According to r²SCAN, rhombohedral CuInO₃ (R3m, rhombohedral) has a total magnetic moment per atom of 0.00 Bohr magnetons per atom.

According to r2SCAN+rVV10, rhombohedral Sr₂NiRh (R3m, rhombohedral) has a total magnetic moment per atom of 0.00 Bohr magnetons per atom.

At the r²SCAN level, tetragonal ScHf₅Fe₄ (P4/mmm, tetragonal) shows a total magnetic moment per atom of 0.33 Bohr magnetons per atom.

At the r²SCAN level, tetragonal Mn₃Pt₁₂Al (P4/mmm, tetragonal) shows a total magnetic moment per atom of 0.86 Bohr magnetons per atom.

At the r2SCAN+rVV10 level, monoclinic Rb₂PuS₃ (C2/m, monoclinic) shows a total magnetic moment per atom of 0.67 Bohr magnetons per atom.

At the r2SCAN+U level, tetragonal NiIrO₄ (I4₁md, tetragonal) shows a total magnetic moment per atom of 0.17 Bohr magnetons per atom.

According to r2SCAN+rVV10, monoclinic Cs₃Ce₂US₆ (C2/m, monoclinic) has a total magnetic moment per atom of 0.42 Bohr magnetons per atom.

According to r2SCAN+U, RbCuCl3 (C2/c) has a total magnetic moment per atom of 0.00 Bohr magnetons per atom.